ScYSi2O7 (No. 5) / WC (remark: doubtful) / harmonic mean of the directional hole effective masses: 2.132 m0
ordered InSe0.5S0.5 (No. 160) / PBE+D3 / harmonic mean of the directional hole effective masses: 0.166 m0
AuGaO3 (No. 9) / PBEsol / harmonic mean of the directional hole effective masses: 1.349 m0
Sc2AlGa3As6 (P31m) / r²SCAN (remark: doubtful) / harmonic mean of the directional hole effective masses: 0.258 m0
InAl2PAs2 (No. 8) / PBE+D4 (remark: doubtful) / harmonic mean of the directional hole effective masses: 0.223 m0
ordered Ba0.5Sr0.25Ca0.25TiO3 (No. 139) / PBEsol (remark: doubtful) / harmonic mean of the directional hole effective masses: 1.105 m0
ScHgGaO4 (No. 160) / PBE (remark: doubtful) / harmonic mean of the directional hole effective masses: 1.595 m0
La4CrWO12 (No. 38) / r²SCAN (remark: doubtful) / harmonic mean of the directional hole effective masses: 2.232 m0
ordered Sc0.6Al0.2In0.2N (No. 8) / r²SCAN / harmonic mean of the directional hole effective masses: 0.640 m0
In2AlGaO6 (R3) / LDA (remark: doubtful) / harmonic mean of the directional hole effective masses: 1.803 m0
GaBP2 (No. 160) / LAK / harmonic mean of the directional hole effective masses: 0.277 m0
ordered In0.25Ga0.75Se (No. 8) / PBE+D3(BJ) / harmonic mean of the directional hole effective masses: 0.168 m0
MoO3-II (P21/m), sheet, 1 layer / PBEsol / harmonic mean of the directional hole effective masses: 1.189 m0
Sb2Te3 (Pnma) / r2SCAN+D3(BJ) (remark: doubtful) / harmonic mean of the directional hole effective masses: 1.524 m0; vs measured: Sb2Te3 (R-3m): hole mass = 0.34 m_e (lower valence band, pocket principal axis m2)
ordered CsCd0.5Hg0.5Cl3 (No. 225) / TPSS (remark: doubtful) / harmonic mean of the directional hole effective masses: 0.586 m0
CsRbZrCl6 (No. 216) / LDA (remark: doubtful) / harmonic mean of the directional hole effective masses: 1.759 m0